DFT results

detailed balance with unit sticking on r2SCAN+rVV10//rev-vdW-DF2 predicts that N2 adsorbed on Ir(100) (remark: the same calculation in rev-vdW-DF2 missed its lab check on binding energies) has a log10(k$_d$/s⁻¹) for desorption at 200 °C of 7.2, a log10(k$_d$/s⁻¹) for desorption at 300 °C of 8.5 and a log10(k$_d$/s⁻¹) for desorption at 400 °C of 9.5.